HSE06 hybrid DFT predicts that the Si-Zn pair (SiAl–ZnAl) in wurtzite AlN [P63mc] (charge +1, spin 1/2, about C1 symmetry, nucleus: Al with 4 N at 1.87 to 1.90 Å, 1.9 Å from the atom with the most spin) (remark: the isotropic part lacks core polarization) has a smallest-magnitude principal component of A(²⁷Al) of -21.7 MHz, an aluminum-27 A-tensor principal value ranked second by magnitude of -24.3 MHz and a largest-magnitude principal value of the ²⁷Al hyperfine tensor of -24.9 MHz.
HSE06 hybrid DFT predicts that C on Al's site next to Ca on Al's site in α-Al2O3 [R-3c] (charge +1, spin 1/2, about C1 symmetry, nucleus: Al with 6 O at 1.80 to 2.00 Å, 1.8 Å from the atom with the most spin) (remark: a lower, rearranged state exists; the isotropic part lacks core polarization) has a smallest-magnitude principal component of A(²⁷Al) of -16.2 MHz, an aluminum-27 A-tensor principal value ranked second by magnitude of -20.3 MHz and a largest-magnitude principal value of the ²⁷Al hyperfine tensor of -20.7 MHz.